formula & case & method & formation enthalpy [eV] \\
\hline
SnGeSe4 & neutral Ge monovacancy in a sheet, 36-atom supercell, elemental reference states & PET-MAD-S 1.6 (machine-learned potential) & 1.67 \\